Compound; Symmetry; Functional; Lowest optical phonon at the zone centre (negative if imaginary) [cm⁻¹]
HfTi2S6; P-31m; HSE06+D3(BJ); 74.97